Calculated properties

[LAK] ZrN (F-43m) (remark: doubtful: it includes the strain energy of another functional's geometry): relative energy (rocksalt phase = 0) = 248.9 meV atom⁻¹
[SCAN] GeSe (P63/mmc) (remark: doubtful: it includes the strain energy of another functional's geometry): relative energy (rocksalt phase = 0) = 81.11 meV atom⁻¹
[LDA (VWN)] GeSb (#216) (remark: doubtful: it includes the strain energy of another functional's geometry): relative energy (rocksalt phase = 0) = 252.7 meV atom⁻¹
[PBEsol] AlN (aluminum nitride) (remark: doubtful): relative energy (rocksalt phase = 0) = -103.6 meV atom⁻¹